We ran MS0 on the (100) tetragonal Ni2MnGa surface (I4/mmm) (5.6 Å slab) and found that its work function is 4.42 eV.
We ran HSE06 on the (001) monoclinic ordered W0.6Mo0.4Ge0.4Si1.6 surface (C2/m) (11.4 Å slab) and found that its work function is 4.16 eV.
We ran PBEsol on the (110) tetragonal CoPt2 surface (I4/mmm) (9.6 Å slab) and found that its work function is 5.40 eV.
We ran TPSS on the (110) cubic LiScPdGe surface (F-43m) (4.4 Å slab) and found that its work function is 3.01 eV.
We ran mBEEF on the (110) cubic TiW3 surface (Fm-3m) (11.1 Å slab) and found that its work function is 4.74 eV.
When the (010) monoclinic La3Ni4Si2 surface (C2/m) (4.0 Å slab) is calculated with r²SCAN, the work function is 2.78 eV.
When the (010) surface of Ti2WCu4Al (P21/m) (6.7 Å film) is calculated with HSE06, the work function is 3.79 eV.
We ran PBEsol on the (110) surface of Pd7Al3 (C2/m) (11.6 Å film) and found that its work function is 4.72 eV.
When the (11-20) hexagonal Sc4InSnC2 surface (P-6m2) (8.3 Å slab) is calculated with AM05, the work function is 2.67 eV.
We ran PBEsol on the (100) tetragonal Mg5Sc3 surface (I4/mmm) (5.0 Å slab) and found that its work function is 3.48 eV.
When the (001) tetragonal ordered Ta0.5Nb0.5C surface (I41/amd) (11.1 Å slab) is calculated with r2SCAN+SOC, the work function is 3.63 eV.
When the (100) surface of TiAl5 (C2/m) (11.7 Å film) is calculated with v2-sregTM, the work function is 4.06 eV.
We ran rev-vdW-DF2 on the (010) orthorhombic YNiGa surface (Pnma) (4.2 Å slab) and found that its work function is 3.12 eV.
We ran BEEF-vdW on the (101) tetragonal Co2TlSe2 surface (I4/mmm) (7.3 Å slab) and found that its work function is 4.33 eV.
When a (0001) film of Rh2Pd3 (thickness ≈ 11 Å, indexed as {111} in the underlying cubic cell, Ru substituted for the outermost Rh) is calculated with PBEsol+SOC, the work function is 5.40 eV.
We ran N12 on the (10-10) rhombohedral PdRhSe3 surface (R-3) (7.3 Å slab) and found that its work function is 4.83 eV.
We ran HSE06 on the (100) surface of In5Sn6 (C2/m) (9.1 Å film) and found that its work function is 4.15 eV.
We ran PBEsol on the (110) surface of ZrPd2In (P4/mmm) (9.6 Å film) and found that its work function is 4.14 eV.
When a (001) film of ZrGe3 (≈10 Å thick, Zr → Hf substitution at the outermost Zr sites) is calculated with PBEsol, the work function is 4.38 eV.
When the (10-10) surface of KPbBi (P63mc) (16.1 Å film) is calculated with r2SCAN+rVV10, the work function is 3.44 eV.
We ran PBEsol on a neutral Se antisite on the As site in a sheet of MnAsSe4 (36 atoms per supercell) and found that its work function is 5.29 eV.
We ran HSE06 on the (100) tetragonal V7Si surface (I4/mmm) (8.4 Å slab) and found that its work function is 4.63 eV.
We ran HISS on the (10-10) hexagonal YPt2Sn surface (P63/mmc) (11.7 Å slab) and found that its work function is 3.79 eV.
We ran HSE06 on the (10-10) hexagonal YbZnSn surface (P63mc) (8.0 Å slab) and found that its work function is 4.27 eV.